We ran r2SCAN on an In atom (bonded to 6 O at 2.11 to 2.31 Å) in amorphous InGaZnO4 with a low mass density of 5.53 g cm⁻³ (defect-free, melt-quenched sample 3) (remark: such values missed their lab check, which had only other elements; a learned potential made the glass) and found that its ¹¹⁵In NMR quadrupolar coupling parameter C_Q is 131 MHz and its quadrupolar asymmetry parameter η_Q is 0.21.